* [CrO4]²⁻(aq), tetrahedral, S = 0: ωB97M-V/SMD//B3LYP-D4 with no outer waters intrinsic atomic orbital charge on Cr 1.38 e, mean intrinsic atomic orbital charge per oxo ligand -0.84 e
* [CrF(OH)2(H2O)3] (solvent: water), octahedral coordination, spin quartet: ωB97M-V/SMD//B3LYP-D4 with no outer waters intrinsic atomic orbital charge on Cr 1.54 e, intrinsic atomic orbital charge on the F ligand -0.73 e, mean intrinsic atomic orbital charge per water ligand 0.15 e, mean intrinsic atomic orbital charge per hydroxide ligand -0.63 e, intrinsic atomic orbital charge on the most positive H 0.436 e, spin population on Cr 2.86
* aqueous [CrCl4(H2O)2]⁻, octahedral, quartet: ωB97M-V/SMD//B3LYP-D4 with no outer waters intrinsic atomic orbital charge on Cr 1.25 e, mean intrinsic atomic orbital charge per Cl ligand -0.63 e, mean intrinsic atomic orbital charge per water ligand 0.14 e, intrinsic atomic orbital charge on the most positive H 0.430 e, spin population on Cr 2.98
* aqueous [Cr(NH3)(OH)(H2O)4]²⁺, octahedral, quartet: ωB97M-V/SMD//B3LYP-D4 with no outer waters intrinsic atomic orbital charge on Cr 1.55 e, intrinsic atomic orbital charge on the ammonia ligand 0.27 e, intrinsic atomic orbital charge on the hydroxide ligand -0.55 e, mean intrinsic atomic orbital charge per water ligand 0.18 e, intrinsic atomic orbital charge on the most positive H 0.448 e, spin population on Cr 2.93